{"compound": "TlGaCl3F3", "space_group": "P1, #1", "method": "r2SCAN+D3(BJ)-ATM", "remark": "doubtful: it includes the strain energy of another functional's geometry", "mixing energy relative to TlGaF6 and TlGaCl6 in the R-3 structure [meV per atom]": 35.17}